DFT results

| Crystal | Space group | Theory | Remark | Result |
|---|---|---|---|---|
| Dy2MgGe2 | P4/mbm | DFT (r2SCAN) | 4f levels left out | theoretical VBM–CBM gap 0.00 eV |
| Sc6In2B | Fm-3m | DFT (r2SCAN) | - | L* (CIELAB colour) 73; a* coordinate in CIELAB color space 4; b* 2; chroma C* 5 |
| TlFeBr4 | I41/amd | hybrid DFT (HSE06) | - | theoretical direct band gap 2.80 eV; theoretical energy gap including spin-orbit interaction 2.74 eV |
| Ti5TaNb6 | Cmmm | DFT (r2SCAN) | - | theoretical energy gap including spin-orbit interaction 0.00 eV |